Simulation summary

At the CCSD(T)//ωB97X-D3(BJ) level, the protolytic cleavage of a ligand from NbF₅ by (CH₃)₂NNH₂ yielding Nb(CH₃N(CH₃)NH)F₄ and HF in the gas phase (remark: the same calculation in ωB97M-V missed its lab check on activation energies; the saddle lies below the separated products; its basis overbinds saddles with such heavy atoms, so the barrier is probably too low) shows an activation enthalpy ΔH‡ at 298 K for the singlet pathway from isolated reactants of -12.5 kJ/mol.
At the ωB97M(2)//PBE0-D3(BJ) level, the gas-phase reaction GaH2(NiPr2) → GaH2(NHiPr) + propene (remark: not checked against measurements) shows a one-step enthalpic barrier at 298 K of 294.1 kJ/mol.